DFT results

With r2SCAN+rVV10//rev-vdW-DF2, we obtain for the reaction CH3CH2OH* → CH3CH2O* + H* on Ru(0001) precovered with 0.6 cymene per nm² (1.59 nm² cell, cymene: p-cymene) (remark: the same calculation in rev-vdW-DF2 missed its lab check on clean surfaces' barriers) an activation energy from the adsorbed reactant of 0.54 eV and a reverse activation energy relative to the separately adsorbed products of 1.32 eV.
Calculations on an In atom (neighbours O at 2.06, 2.14, 2.21, 2.25 and 2.26 Å; nearest metal Zn at 3.01 Å; 3.97 Å from the defect) at an O vacancy with one H 2.7 Å away (charge 0; as H on metal; the missing O was bonded to 2 In and 1 Zn; the metals nearest to the vacant site are In at 1.7 Å, Zn at 2.1 Å, In at 2.2 Å, In at 3.1 Å and Zn at 3.7 Å) in amorphous In-Zn oxide (In:Zn = 1:1) with LAK on r2SCAN geometries (remark: not checked against measurements; a learned potential made the glass; the isotropic part lacks core polarization; this form is never the stable one in HSE06) yield an isotropic hyperfine interaction with the indium-115 nucleus of 38.2 MHz, a ¹¹⁵In hyperfine interaction along the principal axis of weakest coupling of 36.0 MHz, an intermediate-magnitude principal value of the ¹¹⁵In hyperfine tensor of 36.3 MHz and a principal hyperfine parameter A_ii of ¹¹⁵In (largest in magnitude) of 42.4 MHz.